We ran DD-RSH-CAM, as a correction to r2SCAN+rVV10 on a (0001)-oriented CaLi2S2 surface (P-3m1, #164) and found that its DD-RSH-CAM ionization potential is 5.47 eV and its electron affinity χ calculated with DD-RSH-CAM is 0.10 eV.
We ran r2SCAN meta-GGA on Sr3MoO6 (R-3) and found that its calculated electronic band gap is 2.90 eV.
We ran r2SCAN meta-GGA on Ag2GaO3 (P63/mcm, #193) and found that its calculated density is 7.26 g/cc, its decomposition energy ΔEd (compound minus competing phases) is 47 meV per atom and its E_coh is 3.80 eV atom⁻¹.
We ran r2SCAN meta-GGA on ErNiSc (Pmc21, #26) (remark: 4f moments left out) and found that its net magnetic moment μ is 0.00 Bohr magnetons per atom.
We ran r2SCAN+rVV10 on a (10-1)-oriented Cs6Sb2Se7 surface (P21, #4) and found that its semilocal electron affinity χ = E_vac − EC is 2.65 eV and its semilocal ionisation potential IP = E_vac − EV is 4.18 eV.
We ran HSE06 hybrid DFT on B2N4Sr3 (Pm-3m, #221) and found that its calculated electronic band gap is 3.07 eV.
We ran r2SCAN+rVV10 on copper(I) tetracyanoborate (P-43m, #215) and found that its net magnetic moment μ is 0.00 Bohr magnetons per atom.
We ran r2SCAN meta-GGA on Al4C4Hf (P63mc, #186) and found that its heat of formation is -0.40 eV atom⁻¹.
We ran r2SCAN meta-GGA on Au2In6Ni (P-3m1, #164) and found that its net magnetic moment μ is 0.00 Bohr magnetons per atom.
We ran HSE06 hybrid DFT on Bi2O4Sr (I4/mmm, #139) and found that its calculated electronic band gap is 1.63 eV.
When Co2SnTeTi2 (P-4m2, #115) is calculated with r2SCAN+rVV10, the net magnetic moment μ is 0.00 Bohr magnetons per atom.
We ran r2SCAN+U on AuInMn2O12Te2 (P-1, #2) and found that its highest magnetic moment on any atom is 2.59 Bohr magnetons, its magnetization is 0.00 T and its E(lowest non-FM order) − E(FM) is -1 meV per magnetic atom.